Computed values

orthorhombic ordered GaP0.25As0.75 (space group Amm2) was studied in WC, where its ΔE_f equals -0.32 eV/atom. IrTi4Al5 (space group P4/mmm) was studied in r2SCAN, where its ΔE_f equals -0.56 eV/atom. tetragonal TiNb2Al (space group P4_2/mmc) was studied in PET-OMat-S (machine-learned potential), where its ΔE_f equals -0.18 eV/atom. rhombohedral V3IrGaTe8 (space group R3m) was studied in r2SCAN (remark: doubtful: it includes the strain energy of another functional's geometry), where its ΔE_f equals -0.36 eV/atom.